First-principles data

Compound & Symmetry & Case & Method & Result & experiment \\
\hline
Mg$_4$VO$_5$ & I4/m & up-up-down spin configuration & PBE0-1/3 & calculated E$_{gap}$ 4.67 eV & - \\
Cd$_3$Zn$_3$Se$_5$Te & P3m1 & (0001) plane strained biaxially by -0.8% & DFT (r2SCAN) & total energy per atom referenced to zero strain 1.196 meV per atom; ⟨σ$_∥$⟩ (tension positive) -0.777 GPa & - \\
La$_3$Cu$_4$In$_4$ & I-43m & - & PET-OMat-S (machine-learned potential) & incompressibility 66 GPa & - \\
Pt$_3$S$_3$TeSe$_2$ & Cm & (001) plane strained biaxially by -0.8% & HSEsol & density of electronic states g(E) within roughly 0.2 eV on either side of the Fermi level 0.099 states/eV per atom & - \\
MoPtGa & Cmmm & +1% uniaxial deformation along [100] & PET-OMat-S (machine-learned potential) & atomic volume 15.5 Å³/atom & - \\
GeAs$_2$O$_7$ & P6$_3$/m & - & DFT (r2SCAN) & enthalpy of formation -1.43 eV atom⁻¹ & - \\
CaB2S4 & I4/m & - & hybrid DFT (HSE06) & atomic volume 18.9 Å³/atom & - \\
RuH$_3$ & Pm-3m & - & rMS-RPBEl & density of electronic states g(E) within roughly 0.2 eV on either side of the Fermi level 0.345 states/eV per atom; avg. Fermi velocity v$_F$ 5.832 10⁵ m/s & - \\
CS2 & P42/mnm & at 0.5 GPa & GLLB-SC & calculated E$_{gap}$ 4.43 eV & - \\
ZnTe & - & - & HISS & CBM effective mass 0.13 m₀ & electron mass 0.122 m_e (cubic) \\
CaTcF$_6$ & Fm-3m & - & WC & relative total energy (P312 phase taken as zero) 30.45 meV per atom & - \\
Zn2PtO4 & Imma & Imma order with 46% unlike pairs & DFT (r2SCAN) & atomic volume 11.4 Å³/atom & - \\
Sr$_2$Ru$_2$CP$_2$ & C2/m & - & MS-B86bl & density of electronic states g(E) within roughly 0.2 eV on either side of the Fermi level 0.472 states/eV per atom & - \\
La2Mo2C3 & C2/m & - & DFT-PBEsol & density of electronic states g(E) within roughly 0.2 eV on either side of the Fermi level 0.419 states/eV per atom & - \\
LuCuAl4Ge2 & R-3m & - & N12 & density of electronic states g(E) within roughly 0.2 eV on either side of the Fermi level 0.169 states/eV per atom & - \\
Fe$_5$Co$_5$PtNi & Imm2 & (001) plane strained biaxially by -0.5% & MACE-MPA-0 (machine-learned potential) & total energy per atom referenced to zero strain 0.217 meV per atom; ⟨σ$_∥$⟩ (tension positive) -0.578 GPa & - \\